Crystal & Symmetry & Functional & Result \\
\hline
Tl$_{2}$AgCuCl$_{4}$ & I$\bar{4}$2m, No. 121 & hybrid DFT (HSE06) & theoretical direct gap E$_{g}$^dir 2.49 eV; bandgap calculated with spin–orbit coupling (SOC) 2.05 eV; theoretical min. direct gap (incl. SOC) 2.19 eV \\
NaBaClF$_{2}$ & P4mm, No. 99 & DFT (r2SCAN) & theoretical direct gap E$_{g}$^dir 6.26 eV \\